DFT results

tetragonal Sc2Tc (No. 139); PBEsol; modulus of elasticity in shear 18 GPa; modulus of elasticity in tension 50 GPa
monoclinic Fe8Co2Ga (No. 12); r²SCAN; modulus of elasticity in shear 88 GPa; modulus of elasticity in tension 225 GPa
orthorhombic SrPtCd2 (No. 63); r²SCAN+rVV10; modulus of elasticity in shear 24 GPa; modulus of elasticity in tension 63 GPa
monoclinic CeTi2O6 (No. 15); r²SCAN; modulus of elasticity in shear 60 GPa; modulus of elasticity in tension 158 GPa
orthorhombic Y2AuTe (No. 63); r²SCAN; modulus of elasticity in shear 33 GPa; modulus of elasticity in tension 85 GPa
TlSrCl3 (Cmcm); r²SCAN+rVV10; modulus of elasticity in shear 9 GPa; modulus of elasticity in tension 24 GPa
HfNb2Mo (Immm); r²SCAN; modulus of elasticity in shear 57 GPa; modulus of elasticity in tension 154 GPa
cubic CuBC4N4 (No. 216); r²SCAN; modulus of elasticity in shear 3.9 GPa; modulus of elasticity in tension 11.3 GPa